First-principles data

The Be–Ti complex (Be$_{\mathrm{Al}}$–Ti$_{\mathrm{Al}}$) in AlN (aluminum nitride) (charge +1, spin 1/2, about Cs symmetry, nucleus: N with 4 Al at 1.89 Å, 2.89 Å from the atom with the most spin) was studied in PBEsol on HSE06 geometries, where its ¹⁴N Fermi contact hyperfine constant equals 2.36 MHz, its nitrogen-14 anisotropic hyperfine parameter (A∥ − a)/2 equals 3.17 MHz, its ¹⁴N nuclear quadrupole coupling constant equals 0.34 MHz and its spin-up minus spin-down electron count in the atom's Voronoi cell equals 0.059 electrons.